Simulation summary

| Compound | Space group | Case | Functional | Result |
|---|---|---|---|---|
| Ti6CSb2 | P-62m, No. 189 | - | SevenNet-l3i5 (machine-learned potential) | formation energy from the elements -0.52 eV/atom |
| TeCl3 | Cm, No. 8 | under 6 GPa | HSE06+D3 | calculated energy gap 3.59 eV |